monoclinic SrNb₂O₆, Nb_Sr | r2SCAN with HSE06 band edges (remark: further charges may be stable) | Ec − ε(3+/2+) 1.10 eV | Ec − ε(2+/+) 0.56 eV
monoclinic Ca₄Nb₂O₉ in No. 14, V_O, site multiplicity 4, Wyckoff letter e, coordinates 0.48 0.21 0.22 | r2SCAN with HSE06 band edges (remark: further charges may be stable) | Ec − ε(2+/+) 1.01 eV | Ec − ε(+/0) 0.53 eV
cubic Ba₂AlNbO₆ in No. 225, F_O | r2SCAN with HSE06 band edges (remark: further charges may be stable) | Ec − ε(+/0) 0.76 eV
monoclinic AgGeSbO₅ in No. 15, V_O, site multiplicity 4, Wyckoff letter e, coordinates 0 0.08 0.25 | DD-RSH-CAM | Ec − ε(0/-) 0.34 eV | Ec − ε(-/2-) 0.14 eV
orthorhombic Hf₃O₃N₂ in No. 63, Cl_O, 8f site at (0, 0.04, 0.12) | r2SCAN with HSE06 band edges | Ec − ε(0/-) 0.87 eV
monoclinic InNbO₄ in No. 12, F_O, 4i position, fractional coordinates 0.13, 0, 0.99 | r2SCAN with HSE06 band edges (remark: further charges may be stable) | Ec − ε(+/0) 0.91 eV
orthorhombic ScAlN₂ in No. 26, Fe_Sc | r2SCAN with HSE06 band edges | Ec − ε(-/2-) 0.14 eV
rhombohedral LiNbO₃ in No. 161, Cl_O | r2SCAN with HSE06 band edges (remark: further charges may be stable) | Ec − ε(+/0) 0.63 eV
rhombohedral ThNF in No. 166, Fᵢ | r2SCAN with HSE06 band edges | Ec − ε(0/-) 3.24 eV
MgZn3O4 in Cm, interstitial O | r2SCAN with HSE06 band edges (remark: further charges may be stable) | Ec − ε(0/2-) 0.54 eV
TiNb2O7 in Cm, O vacancy, site 2a at 0.54 0 0.55 | DD-RSH-CAM (remark: further charges may be stable; By its imaginary polar vibration the perfect crystal would distort at 0 K, and these numbers are for the undistorted form) | Ec − ε(2+/+) 0.64 eV
La6WO12 in R-3, Cl on O's site, site 18f at 0.04 0.86 0.89 | r2SCAN with HSE06 band edges | Ec − ε(+/0) 0.78 eV
tetragonal perovskite BaTiO₃, Zr_Ba | DD-RSH-CAM (remark: further charges may be stable; By its imaginary polar vibration the perfect crystal would distort at 0 K, and these numbers are for the undistorted form; this method failed its lab check on such levels) | Ec − ε(2+/+) 0.75 eV
TeO3 in R-3c, interstitial Cu | r2SCAN with HSE06 band edges (remark: further charges may be stable) | Ec − ε(2+/+) 0.43 eV
Ca2Al2O5 in Fmmm, Al on Ca's site | r2SCAN with HSE06 band edges (remark: further charges may be stable) | Ec − ε(-/2-) 0.01 eV
monoclinic Bi₁₄Mo₅O₃₆ in No. 5, V_O, Wyckoff site 4c, atomic coordinates 0.12, 0.78, 0.02 | hybrid DFT (HSE06) (remark: further charges may be stable) | Ec − ε(+/0) 0.60 eV
brannerite CdV₂O₆, Cdᵢ | r2SCAN with HSE06 band edges (remark: further charges may be stable) | Ec − ε(+/0) 0.86 eV
tetragonal Sr₂TeF₂ in No. 139, Srᵢ | r2SCAN with HSE06 band edges (remark: further charges may be stable) | Ec − ε(+/0) 0.16 eV
tetragonal ZnBr₂ in No. 142, Cuᵢ | r2SCAN+rVV10 with HSE06 band edges | Ec − ε(+/-) 1.13 eV
orthorhombic Cs(NH₃)NH₂ in No. 62, Cuᵢ | hybrid DFT (HSE06) | Ec − ε(+/-) 0.27 eV
K2TiO3 in Cmcm, Tm on K's site | r2SCAN with HSE06 band edges (remark: further charges may be stable; 4f levels left out) | Ec − ε(+/0) 0.62 eV
tetragonal YPO₄, Zr_Y | hybrid DFT (HSE06) | Ec − ε(0/-) 0.61 eV
Ag2HfF6 in P-62m, Ta on Hf's site | r2SCAN with HSE06 band edges (remark: further charges may be stable) | Ec − ε(+/0) 0.85 eV
orthorhombic MgHf₂O₅ in No. 63, V_O, 8f site at (0, 0.05, 0.11) | r2SCAN with HSE06 band edges (remark: further charges may be stable) | Ec − ε(0/-) 0.69 eV